CsKMnH6 [F-43m], Cr substituting for Mn, 1 in 4 | PBE | total magnetic moment per cell 11 Bohr magnetons | largest local magnetic moment (spin contribution) 2.334 Bohr magnetons
aluminum arsenide, neutral antisite aluminum on the arsenic sublattice, 54-atom cell | PBEsol | total magnetic moment per cell 2 Bohr magnetons | largest local magnetic moment (spin contribution) 0.587 Bohr magnetons
reidite (zirconium silicate), nitrogen-for-oxygen substitution, 3.12% N | r2SCAN | total magnetic moment per cell 1 Bohr magnetons | largest local magnetic moment (spin contribution) 0.535 Bohr magnetons
rhombohedral MnO3Zr [R-3, rhombohedral], neutral interstitial manganese, 40-atom cell | PBEsol | total magnetic moment per cell 3 Bohr magnetons | largest local magnetic moment (spin contribution) 3.913 Bohr magnetons
CsKPdBr4 [Pmmm], neutral Br vacancy, 28-atom cell | r2SCAN | total magnetic moment per cell 1 Bohr magnetons | largest local magnetic moment (spin contribution) 0.614 Bohr magnetons
trigonal ordered W0.5Mo0.5S0.5Te1.5 [P3m1, trigonal], neutral tellurium vacancy (site 3 of 3), 24-atom cell | PBE (remark: doubtful) | total magnetic moment per cell 0.393 Bohr magnetons | largest local magnetic moment (spin contribution) 0.168 Bohr magnetons
Cd2Mn3O8 [P63mc], neutral Cd vacancy (6-fold site), 26-atom cell | PBE | total magnetic moment per cell 16 Bohr magnetons | largest local magnetic moment (spin contribution) 2.582 Bohr magnetons
trigonal AlIn2N3 [P3m1, trigonal], lead-for-aluminum substitution (site 2 of 2), 1 in 6 | PBEsol (remark: doubtful: the moment doesn't fit the electron count, so bands are partly filled on this k-mesh) | total magnetic moment per cell 0.877 Bohr magnetons | largest local magnetic moment (spin contribution) 0.139 Bohr magnetons
rhombohedral ordered LiTa0.5Nb0.5O3 [R3, rhombohedral], mercury-for-lithium substitution (site 2 of 2), 1 in 8 | r2SCAN | total magnetic moment per cell 0.955 Bohr magnetons | largest local magnetic moment (spin contribution) 0.097 Bohr magnetons
Ge2PBr, neutral Br vacancy in a sheet, under +2% of biaxial strain in its plane, 32-atom cell | PBEsol (remark: doubtful: the moment doesn't fit the electron count, so bands are partly filled on this k-mesh) | total magnetic moment per cell 0.555 Bohr magnetons | largest local magnetic moment (spin contribution) 0.040 Bohr magnetons
cubic ordered BeSe0.75S0.25 [P-43m, cubic], neutral beryllium vacancy, 64-atom cell | LDA (remark: doubtful: the moment doesn't fit the electron count, so bands are partly filled on this k-mesh) | total magnetic moment per cell 1.259 Bohr magnetons | largest local magnetic moment (spin contribution) 0.156 Bohr magnetons
inverse spinel zinc orthostannate [Imma, orthorhombic], tungsten-for-tin substitution, 1 in 4 | PBE (remark: doubtful: the moment doesn't fit the electron count, so bands are partly filled on this k-mesh) | total magnetic moment per cell 0.957 Bohr magnetons | largest local magnetic moment (spin contribution) 0.674 Bohr magnetons
InGa2Al3N6 [P3m1], neutral Ga vacancy (site 1 of 2), 36-atom cell | PBEsol (remark: doubtful: the moment doesn't fit the electron count, so bands are partly filled on this k-mesh) | total magnetic moment per cell 2.124 Bohr magnetons | largest local magnetic moment (spin contribution) 0.388 Bohr magnetons
Al8Se5S3 [P3m1], Sn substituting for Al (site 5 of 8), 1 in 24 | LDA (remark: doubtful) | total magnetic moment per cell 0.356 Bohr magnetons | largest local magnetic moment (spin contribution) 0.066 Bohr magnetons
pyrochlore lanthanum dititanate, neutral lanthanum vacancy, 44-atom cell | PBEsol (remark: doubtful: the moment doesn't fit the electron count, so bands are partly filled on this k-mesh) | total magnetic moment per cell 2.667 Bohr magnetons | largest local magnetic moment (spin contribution) 0.251 Bohr magnetons
BaCd2P2 [P-3m1], Ge substituting for P, 1 in 12 | PBE+D3(BJ) (remark: doubtful) | total magnetic moment per cell 0.310 Bohr magnetons | largest local magnetic moment (spin contribution) 0.074 Bohr magnetons
wurtzite zinc telluride, gallium-for-zinc substitution, under +1% of biaxial strain in the (0001) plane, 5.56% Ga | PBE (remark: doubtful) | total magnetic moment per cell 0.248 Bohr magnetons | largest local magnetic moment (spin contribution) 0.044 Bohr magnetons
rhombohedral ordered In0.5Ga0.5P0.5As0.5 [R3m, rhombohedral], neutral indium vacancy, 28-atom cell | PBEsol (remark: doubtful: the moment doesn't fit the electron count, so bands are partly filled on this k-mesh) | total magnetic moment per cell 0.590 Bohr magnetons | largest local magnetic moment (spin contribution) 0.072 Bohr magnetons
SrSnS3 [Pnma], In substituting for Sn, 1 in 8 | r2SCAN (remark: doubtful) | total magnetic moment per cell 0.000 Bohr magnetons | largest local magnetic moment (spin contribution) 0.000 Bohr magnetons
triclinic CN7Si6 [P1, triclinic], close pair | r2SCAN (remark: doubtful) | total magnetic moment per cell 2 Bohr magnetons
orthorhombic ordered SnS1.5Te0.5 [Ima2, orthorhombic], antimony-for-tin substitution (next to 4 S and 2 Te), 1 in 8 | revTPSS (remark: doubtful) | total magnetic moment per cell 0.041 Bohr magnetons | largest local magnetic moment (spin contribution) 0.010 Bohr magnetons
GaAl6As7 [Cm], Pb substituting for Al (site 5 of 6), 1 in 18 | PBE (remark: doubtful) | total magnetic moment per cell 0.250 Bohr magnetons | largest local magnetic moment (spin contribution) 0.028 Bohr magnetons
orthorhombic ordered Sn0.5Si0.5O2 [Cmmm, orthorhombic], indium-for-silicon substitution, 1 in 4 | B3LYP (remark: doubtful) | total magnetic moment per cell 0.000 Bohr magnetons | largest local magnetic moment (spin contribution) 0.000 Bohr magnetons
hexagonal tin carbide [P6_3mc, hexagonal], vanadium-for-tin substitution (site 2 of 2), under +0.8% of biaxial strain in the (0001) plane, 6.25% V | PBE | total magnetic moment per cell 1 Bohr magnetons | largest local magnetic moment (spin contribution) 1.108 Bohr magnetons
InGaS2 [R3m], neutral In vacancy, 28-atom cell | LDA (remark: doubtful: the moment doesn't fit the electron count, so bands are partly filled on this k-mesh) | total magnetic moment per cell 0.556 Bohr magnetons | largest local magnetic moment (spin contribution) 0.153 Bohr magnetons
hexagonal indium monotelluride [P6_3/mmc, hexagonal], lead-for-indium substitution, 1 in 16 | PBE+D3(BJ) (remark: doubtful: the moment doesn't fit the electron count, so bands are partly filled on this k-mesh) | total magnetic moment per cell 0.556 Bohr magnetons | largest local magnetic moment (spin contribution) 0.063 Bohr magnetons
LaYO3 [R32], Ba substituting for Y, 1 in 6 | PBEsol (remark: doubtful: the moment doesn't fit the electron count, so bands are partly filled on this k-mesh) | total magnetic moment per cell 0.811 Bohr magnetons | largest local magnetic moment (spin contribution) 0.109 Bohr magnetons
trigonal Cu2GaO4Sc [P-3m1, trigonal], titanium-for-gallium substitution, 1 in 4 | vdW-DF-cx (remark: doubtful: the moment doesn't fit the electron count, so bands are partly filled on this k-mesh) | total magnetic moment per cell 0.852 Bohr magnetons | largest local magnetic moment (spin contribution) 0.661 Bohr magnetons
tetragonal KLaO6Ti2 [P4/mmm, tetragonal], neutral lanthanum vacancy, 40-atom cell | PBE (remark: doubtful: the moment doesn't fit the electron count, so bands are partly filled on this k-mesh) | total magnetic moment per cell 1.371 Bohr magnetons | largest local magnetic moment (spin contribution) 0.099 Bohr magnetons
trigonal Al2As3Ga4P3 [P3m1, trigonal], germanium-for-phosphorus substitution (site 3 of 3), 1 in 9 | PBEsol (remark: doubtful) | total magnetic moment per cell 0.194 Bohr magnetons | largest local magnetic moment (spin contribution) 0.023 Bohr magnetons
CuCrO2 [C2/m], neutral Cr-on-Cu antisite, 32-atom cell | PW91 | total magnetic moment per cell 5 Bohr magnetons | largest local magnetic moment (spin contribution) 3.884 Bohr magnetons
hexagonal ordered W0.5Mo0.5Se2 [P-6m2, hexagonal], niobium-for-molybdenum substitution, 1 in 4 | HSE06 (remark: doubtful) | total magnetic moment per cell 0.500 Bohr magnetons | largest local magnetic moment (spin contribution) 0.126 Bohr magnetons